First-principles data

At the DFT (r2SCAN) level, TbRh2Ge2 [I4/mmm] shows a stiffness coefficient c11 of 227 GPa, a stiffness coefficient c12 of 114 GPa, a stiffness coefficient c13 of 102 GPa, a stiffness coefficient c33 of 229 GPa, a stiffness coefficient c44 of 72.8 GPa and a stiffness coefficient c66 of 101 GPa.
At the r²SCAN+U+rVV10 level, Cs3Ag2VCl9 [P-3m1] shows a formation energy of -1.58 eV atom⁻¹.
At the r²SCAN+rVV10 level, Na2Zr(OH)6 [P-3] shows a formation energy of -1.79 eV atom⁻¹.
At the r²SCAN+U+rVV10 level, KMgFe2Cl8 [C2/m] shows a mean atomic volume of 26.1 Å³ per atom.
At the DFT (r2SCAN) level, ordered Hf0.5Ti0.5O2 [P-1] shows an effective mass of electrons of 6.70 m_e.
According to r²SCAN+rVV10 shifted to the HSE06 gap, C15H16Cl2N2Pd [P-1] has a refractive index at 589 nm in a direction 39° from the a axis of 1.73, a refractive index at 55° from [001] at a wavelength of 589 nm of 2.09 and a refractive index at 51° from [001] at a wavelength of 589 nm of 2.26.
According to DFT (r2SCAN), CsNaPtH6 [P312] has a hole eff. mass (ab plane) of 1.6 m_e and a c-axis hole effective mass of 3.5 m_e.
According to r²SCAN + spin-orbit coupling, KNaCu2Se2 [P-3m1] has a spin-splitting energy ΔE (VB) of 0.00 meV, a valence-band linear Rashba/Dresselhaus spin-splitting coefficient of 0.00 eV Å, a conduction-electron spin splitting of 0.00 meV and a CB spin-splitting coefficient α of 0.00 eV Å.